Calculated properties

formula, space group, case, functional, remark, result
dissociation of adsorbed CH3C(CH3)NCHCH into adsorbed CH3CCH3 and CHCHN on the Al-terminated NiAl(100) surface, -, -, rev-vdW-DF2, not checked against measurements, ΔE of reaction with adsorbates at infinite separation -0.75 eV
bare Al(111), -, "N atom (bonded to 2 H and N) of intact adsorbed N2H4, coverage 0.91 per nm²", RPBE ΔSCF on r²SCAN+rVV10 geometries, not checked against measurements, vacuum-referenced N 1s binding-energy shift (work function of the adsorbate-free surface added) vs. gas-phase N2H4 (N bonded to 2 H and N) -1.76 eV
2H-aluminum nitride, -, "carbon substituting for nitrogen next to magnesium substituting for aluminum, charge +1, spin 1/2, about C1 symmetry, nucleus: N with 4 Al at 1.85 to 1.90 Å, 3.09 Å from the atom with the most spin", r²SCAN on HSE06 geometries, this charge is never the stable one, ¹⁴N NQCC -0.35 MHz; atomic spin population (Voronoi partitioning) 0.043 electrons
"hydroxylated α-cristobalite SiO2(101) (single silanols, 4.9 OH/nm²)", -, "band of the torsion of OH bonded to Si (one mode per cell) at the reacting site before the step Hf-O-H* + HfCl4 → Hf-O-HfCl3* + HCl (earlier: HfCl4 binds at O-H and loses Cl as HCl, then H2O replaces the grafted group's Cl with OH, releasing HCl (three times)), 1.6 nm² per periodic cell", GGA-PBEsol, "not checked against measurements; rough, from few k-points", IR intensity per cell summed over both in-plane directions 130 km/mol
cubic tungsten mononitride, "Pm-3m, #221", "Ar bound to the N vacancy, Ar coordination: 4 W + 8 N", r²SCAN, "rough, from a coarse k-mesh", relaxation volume 13.4 Å³
HfZrO4, Pc, "La on Zr's site next to W on Hf's site, polar orthorhombic phase, Hf and Zr in alternate (001) planes, charge -3, spin 1, about C1 symmetry, nucleus: O with 1 Hf at 2.02 Å, 1 W at 2.10 Å and 1 La at 2.40 Å, 2.1 Å from the atom with the most spin", PBEsol on HSE06 geometries, "the sign means little, as η is near 1", oxygen-17 quadrupole coupling constant (QCC) -2.16 MHz
amorphous HfO2 with 6.7 OH per nm², -, "reaction O-TiCl3* + H2O → O-TiCl2(OH)* + HCl (co-reactant's ligand exchange; following O-H* + TiCl4 → O-TiCl3* + HCl; the grafted Ti is bonded to one O and one OH of the surface), 1.19 nm² cell", r²SCAN+rVV10, one patch of a glass that a learned potential made, vibrational zero-point contribution to the energy barrier from the adsorbed state 0.00 eV; zero-point vibrational energy (ZPVE) correction to the transition state energy with respect to the isolated reactants 0.08 eV; vibrational zero-point contribution to the adsorption energy ΔE_ads in the pre-reaction complex 0.08 eV; reaction zero-point energy change ΔZPE (infinitely separated reactants to infinitely separated products) -0.05 eV
a-InGaZnO (In:Ga:Zn = 4:2:3), -, "H atom (neighbours Ga at 1.56 Å (which has 3 O); nearest O at 2.94 and 2.96 Å) at an O vacancy holding one H (charge -1; as H on metal; the missing O was bonded to 1 In, 1 Ga and 1 Zn; nearest metals Ga at 1.8 Å, Zn at 2.5 Å, In at 2.6 Å, Zn at 3.0 Å and In at 3.5 Å)", r²SCAN, "such values missed their lab check, which had only other elements; a learned potential made the glass; it may ionize in a larger cell; metals trap two of the electrons, and in HSE06 such forms are almost never as stable as charge +1", ²H quadrupolar coupling constant (C_Q) 0.077 MHz; EFG tensor asymmetry 0.07
CdTe (F-43m) with N replacing 1.56% of the Te atoms (2.3×10²⁰ cm⁻³), -, "ordered neutral dopants, r2SCAN+rVV10 lattice parameters of the pristine host, spin-orbit coupling neglected", TASK on r²SCAN geometries, the same calculation in HSE06 missed its lab check, doping-induced increase in optical bandgap 0.002 eV; hole optical mass 0.632 m₀; Drude plasma frequency 0.702 eV
cubic diamond (carbon), -, "substitutional germanium impurity next to a substitutional oxygen impurity, charge +1, spin 1/2, about Cs symmetry, nucleus: C with 4 C at 1.53 to 1.55 Å, 2.32 Å from the atom with the most spin, mean of 2 alike", DD-PBE0 on HSE06 geometries, -, "isotropic ¹³C hyperfine coupling constant 40.4 MHz; dipolar part of the ¹³C hyperfine interaction, (A∥ − A_iso)/2 5.13 MHz; atomic spin population (Voronoi partitioning) 0.042 electrons"
H3PO4-induced splitting of Sc(OH)F(H2O)-OSc(OH)2(H2O) (Sc2O3 model cluster) at its Sc–O bond under aqueous conditions, -, "with 3 more explicit water molecules and 1 mol dm⁻³ etchant, entering group attaches to the metal first, not the most favourable route found", r²SCAN-D4/SMD//B3LYP-D4, "this method missed its lab check; the metal has fewer neighbors than in many solids, so may react far more easily than its film; the metal may hold too few waters; ωB97M-V's barriers on metals are below measured ones; forms with a further bridge, which can be much lower, were left out", "effective activation Gibbs energy at 25 °C (maximum rise above the lowest preceding minimum, reactants included) 43.9 kJ/mol"
H-covered 2×2 InN(0001) with adsorbed N adatoms, -, "reaction Al(CH3)3(g) + H* → Al(CH3)2* + CH4(g) (exchange with a surface group; the molecule's C atom bonds to the surface group's H atom, and the rest of the molecule stays on the surface) at a surface N adatom, in-plane supercell area 1.30 nm²", r²SCAN+rVV10, -, "zero-point vibrational energy correction to Ea, relative to an intermediate -0.14 eV; difference in zero-point energy between the transition state and the separated reactants -0.06 eV; change in the pre-reaction adsorption energy on including ZPE 0.08 eV; change in the reaction energy on including ZPE, for separated reactants going to separated products 0.02 eV"
bare (110)-oriented tungsten surface, -, "C atom (bonded to 2 H, C and Al, and to W of the surface; C-C 1.53 Å, C-Al 1.99 Å, C-surface W 2.77 Å; one of 2 alike) of intact adsorbed AlEt3, adsorbate coverage of 0.88 per nm²", PBEsol ΔSCF on r²SCAN+rVV10 geometries, "its lab check passed, but had no case like this; at best metastable, as a reacted form is lower", "C 1s core-level binding energy (CLBE, Fermi-level reference, aligned to one measured peak) 283.67 eV"
a-InGaZnO (In:Ga:Zn = 3:2:1), -, "Ga atom (bonded to 6 O at 1.88 to 2.25 Å), pristine structure from quench run 5", HSE06 on r²SCAN geometries, such values missed their lab check; a learned potential made the glass, ⁷¹Ga quadrupolar coupling constant C_Q -15.1 MHz
the reaction Ir(cyclo[CCH2CH2CHCHCH2CH2CH])* → Ir* + cyclo[CCH2CH2CHCHCH2CH2CH]* on Ir(100), -, -, harmonic transition-state theory on rev-vdW-DF2, this method missed its lab check on barriers; a much lower path may exist; an earlier saddle may be higher; further bonds break past the saddle, "log10 kf(200 °C) in s⁻¹ 2.0; log10 kf(300 °C) in s⁻¹ 3.9; log10 kf(400 °C) in s⁻¹ 5.3; log10 of the site-normalized backward rate constant in s⁻¹ at unit coverages, 300 °C 7.6"
α-stannous oxide, "P4/nmm, #129", sodium substituting for tin, DD-RSH-CAM + a hydrogenic model with r²SCAN's band mass, an unsure finite-size correction; the host's gap may be too wide; this method missed its lab check, (0/-1) thermodynamic transition level below the conduction band edge 0.45 eV